{"compound": "CaMg14Zr", "space_group": "P4/mmm", "system": "neutral Mg vacancy (site 1 of 5), 32-atom cell", "method": "r2SCAN+rVV10", "density of electronic states g(E) within roughly 0.4 eV on either side of the Fermi level [states/eV per atom]": 0.555}
{"compound": "CaIrNiP2", "space_group": "I-4m2", "system": "C substituting for P, 1 in 10", "method": "DFT (r2SCAN)", "density of electronic states g(E) within roughly 0.4 eV on either side of the Fermi level [states/eV per atom]": 0.463}
{"compound": "Co2HfSi2", "space_group": "I4/mmm", "system": "La substituting for Hf, 1 in 5", "method": "r2SCAN+rVV10+SOC", "density of electronic states g(E) within roughly 0.4 eV on either side of the Fermi level [states/eV per atom]": 0.504}
{"compound": "trigonal InBSb2", "space_group": "P3m1, #156", "method": "DFT (r2SCAN)", "density of electronic states g(E) within roughly 0.4 eV on either side of the Fermi level [states/eV per atom]": 0.220}
{"compound": "Ta2MoCrN4", "space_group": "P-6m2", "system": "Cu substituting for Cr, 1 in 4", "method": "DFT-PBEsol", "density of electronic states g(E) within roughly 0.4 eV on either side of the Fermi level [states/eV per atom]": 0.450, "spin polarization around the Fermi energy [%]": 3.02, "total spin moment m_s of the cell [μ_B]": 2.553, "highest spin moment of any atom [μ_B]": 0.672}
{"compound": "WMnRu2", "space_group": "Fm-3m", "method": "vdW-DF2", "density of electronic states g(E) within roughly 0.4 eV on either side of the Fermi level [states/eV per atom]": 0.676, "spin polarization around the Fermi energy [%]": 11.58, "highest spin moment of any atom [μ_B]": 3.353}
{"compound": "monoclinic TaMo3Se7Te", "space_group": "Cm, #8", "system": "neutral Mo-site vacancy (VMo) (next to 5 Se and 1 Te), 24 atoms per supercell", "method": "HSE12s", "density of electronic states g(E) within roughly 0.4 eV on either side of the Fermi level [states/eV per atom]": 0.286}
{"compound": "tetragonal CoGa2", "space_group": "P4/mmm, #123", "method": "DFT (LDA)", "density of electronic states g(E) within roughly 0.4 eV on either side of the Fermi level [states/eV per atom]": 0.526}